MACE-MPA-0 (machine-learned potential) run on Ga1 Sc1 (space group Pnma, No. 62), on the lattice of ScSi finished: bulk modulus B_0 = 123 GPa
PET-OMat-S (machine-learned potential) run on As2 In5 N3 (space group R3m, No. 160) finished: Hill-averaged shear modulus G_H = 26.32 GPa, isotropic Young's modulus in the Voigt–Reuss–Hill (VRH) scheme = 70.54 GPa, C11 = 105.4 GPa, C12 = 55.06 GPa, C13 = 50.59 GPa, C33 = 141.8 GPa
DFT (PBEsol) run on C3 Zr4 (space group R-3m, No. 166) finished: volume per atom = 14.5 A^3/atom
DFT-LDA run on Hf2 N5 Ru3 (space group I4/mmm, No. 139) finished: net magnetic moment μ = 0.11 μ_B/atom
WC run on Pd5AuAgIn5 (space group Cm), +1% biaxial strain in the (100) plane finished: density of states N(E) averaged over approximately E_F ± 0.4 eV = 0.390 states/eV per atom
r2SCAN meta-GGA run on S2 Se2 Te3 Zn7 (space group C2/m, No. 12) finished: density = 6.178 g/cm³, mean distance to the closest neighbouring atom = 2.577 Å, a-axis lattice constant = 17.25 Å, b-axis length = 3.753 Å, cell length c = 9.610 Å, lattice parameter β (conventional cell) = 113.4 degrees
DFT (PBEsol) run on Ag1 Au3 Pd4 V4 (space group C2, No. 5), +0.5% biaxial strain in the (001) plane (remark: doubtful) finished: density of states N(E) averaged over approximately E_F ± 0.4 eV = 0.805 states/eV per atom, max. atomic spin moment m_s = 0.846 Bohr magnetons, energy difference ΔE with respect to the unstrained lattice = 0.501 meV/atom, half-trace of the in-plane stress tensor (compression negative) = 1.182 GPa
r2SCAN meta-GGA run on Co1 Fe6 Ni6 Pd1 Pt2 (space group Cm, No. 8) finished: density of states N(E) averaged over approximately E_F ± 0.4 eV = 0.802 states/eV per atom, degree of spin polarisation around E_F = -64.84 %, max. atomic spin moment m_s = 3.153 Bohr magnetons
MACE-MPA-0 (machine-learned potential) run on ZrTiIr4Cu2 (space group P4/mmm), -2% biaxial strain in the (100) plane finished: energy difference ΔE with respect to the unstrained lattice = 14.30 meV/atom, half-trace of the in-plane stress tensor (compression negative) = -8.124 GPa
PET-MAD-S 1.6 (machine-learned potential) run on ordered Mg0.5Cd0.5SiAs2 (space group Ama2, No. 40) finished: volume per atom = 24.2 A^3/atom
rSCAN run on Ca2 S1 Sb2 Sr2 (space group I4/mmm, No. 139) finished: volume per atom = 33.1 A^3/atom
r2SCAN meta-GGA run on Au1 Ru1 Sc2 (space group P42/mmc, No. 131) finished: density = 9.054 g/cm³, mean distance to the closest neighbouring atom = 2.813 Å, a-axis lattice constant = 6.614 Å, cell length c = 6.507 Å